DFT results

[DFT-PBEsol] CaCuAl, (100) film, about 14 Å thick (on the ordered crystal's own axes), with Zn for the outermost Cu: avg. NN distance rNN = 2.667 angstrom, vertical distance between the top and bottom atoms = 13.54 angstrom, nearest-neighbour separation between a substitutional atom and the host film = 2.461 angstrom
[DFT-HSE06] TaW2MoSe8 (space group P-6m2), neutral Se vacancy (site 2 of 4), 36-atom cell: electronic density of states near the Fermi level (within about 0.4 eV) = 0.175 states/eV per atom
[r2SCAN+SOC] Zr3TaSe8, sheet: work function = 5.12 eV
[rVV10] titanium monotelluride (TiTe) (space group P4/nmm), C_i^{0} center, supercell size: 32 atoms, chemical potential limit: Ti-rich: E_f = 1.51 eV
[r2SCAN+D3(BJ)+SOC] Cd4BeTe5 (space group Imm2), (100)-oriented surface, 8.9 Å slab (remark: doubtful: it includes the strain energy of another functional's geometry): specific surface energy = 0.36 J/m2
[rev-vdW-DF2] BiZrY (space group P4/nmm), (100)-oriented surface, 10.8 Å slab: electronic density of states near the Fermi level (within about 0.2 eV) = 1.044 states/eV per atom
[DFT-r2SCAN] ZnSnO2 (space group Pm), Sn_Zn^{0} center (site 1 of 2), 32 atoms per supercell: calculated maximum gap around the Fermi energy = 0.909 eV, calculated HOMO-LUMO gap = 0.909 eV
[DFT-HSE06] WNbGe2Si2 (space group P4mm), V_Si^{0} center (next to 1 Ge, 1 Nb, 4 Si and 4 W), vs. pure elements, 24 atoms/cell (remark: doubtful: it includes the strain energy of another functional's geometry): E_f = 3.41 eV
[DFT-PBEsol] Hg3CdS2Te2 (space group R3m), (11-20)-oriented surface, 8.7 Å slab: electron affinity = 4.45 eV
[OFR2] NbMnRuGa (space group F-43m): net magnetic moment μ = 0.23 Bohr magnetons per atom
[AM05] Ga2Ag2MgSr (space group P-3m1), (10-10)-oriented surface, 11.6 Å slab (remark: doubtful: it includes the strain energy of another functional's geometry): specific surface energy = 1.12 J/m2
[r2SCAN+rVV10] PtTe (space group R-3m), Zn_Pt center, 1 out of 14: substitution energy = 0.90 eV
[DFT-PBEsol] Ni4CoSc5 (space group P4/mmm): electronic density of states near the Fermi level (within about 0.2 eV) = 0.639 states/eV per atom, electron spin polarization in an energy window around EF = 3.75 %, G_VRH = 55.41 GPa, Young's modulus (Voigt–Reuss–Hill average) = 144.2 GPa, C11 = 198.2 GPa, C12 = 80.31 GPa
[DFT-r2SCAN] Ga2Se2Te (space group I41md), Pb_Ga center, 1 out of 12: cell parameter a = 7.396 angstrom, unit cell dimension c = 10.95 angstrom, average distance from the dopant site to its 4 nearest neighbors = 2.885 angstrom, volume change per atom = 2.712 %
[OFR2] Pd4HfCa3 (space group P4/mmm), V_Pd^{0} center (8-fold site), vs. pure elements, 32 atoms/cell (remark: doubtful: it includes the strain energy of another functional's geometry): E_f = 1.05 eV
[DFT-HSE06] Sr6Se2TeS3 (space group Cm): formation energy = -2.22 eV atom⁻¹
[HSE03+SOC] perovskite GaYO3 (space group Pnma), (001)-oriented surface, 10.5 Å slab: electron affinity = 2.83 eV
[DFT-HSE06] CoScGe (space group P-62m), (10-10)-oriented surface, 22.0 Å slab: work function = 3.52 eV
[HSE06+D3(BJ)] MoTa4S3Se7 (space group R3m), V_Se^{0} center (site 6 of 7), 45 atoms per supercell: electronic density of states near the Fermi level (within about 0.4 eV) = 0.405 states/eV per atom
[DFT (LDA)] Sb2SeTe2 (space group P21/m), two-dimensional (2D) nanosheet, 1-layer-thick film: electron affinity = 4.61 eV
[DFT-r2SCAN] Ca2CdSbBi (space group Cmc21), (100)-oriented surface, 7.0 Å slab: ionization potential (IP) = 4.25 eV
[vdW-DF-cx] Cu4Pt7 (space group P-1), (010)-oriented surface, 9.2 Å slab: work function = 5.16 eV
[DFT-r2SCAN] Co5PtAl8 (space group P2/m): mean bond length at the Pt site for 11-fold coordination = 2.629 angstrom, mean bond length at the Co site for 11-fold coordination = 2.556 angstrom
[WC] ruthenium metal (Ru) (space group R-3m), (0001)-oriented surface, 17.1 Å slab: electronic density of states near the Fermi level (within about 0.2 eV) = 0.999 states/eV per atom
[PET-OMat-S (machine-learned potential)] Mo8CP3 (space group P422): cell volume per atom = 13.7 Å3/atom
[DFT-PBEsol] SnInCu (space group P4/nmm), (100)-oriented surface, 4.5 Å slab: work function = 4.19 eV
[MS0] TlLaNa2I6 (space group R3), V_Na^{0} center (site 2 of 2), vs. pure elements, 30 atoms/cell (remark: doubtful: it includes the strain energy of another functional's geometry): E_f = 3.50 eV
[r2SCAN+D3(BJ)] AlSbSe4 (space group C2/m), neutral Sb-on-Se antisite (next to 1 Al and 2 Sb), 36-atom cell: electronic density of states near the Fermi level (within about 0.4 eV) = 0.300 states/eV per atom
[DFT-PBEsol] Nb4AsP3 (space group Pm), V_Nb^{0} center (site 6 of 8), vs. pure elements, 32 atoms/cell: E_f = 4.48 eV
[DFT-HSE06] Ruddlesden-Popper Ba2ZrO4 (space group I4/mmm), (100) surface, 6.3 Å film: calculated lowest direct band-gap energy E_dir = 3.498 eV
[DFT-r2SCAN] Ni12PtSb3 (space group P4/mmm), Co_Ni center (site 5 of 5), doped with 4.17% cobalt (remark: doubtful: the cells may be in different spin or electronic states, so their differences needn't come from the stated change): electronic density of states near the Fermi level (within about 0.4 eV) = 0.893 states/eV per atom
[DFT-r2SCAN] Al2Zn3Mg2 (space group C2/m): formation energy = 0.01 eV atom⁻¹